trigonal CdZnSSe (space group P3m1, no. 156), under uniaxial strain of +1.2% in the [0001] direction
functional: DFT-PBEsol
volume: 23.5 Å³/atom

Ga4N3Sb (space group P3m1), at 1 GPa
functional: DFT (LDA)
volume: 14.6 Å³/atom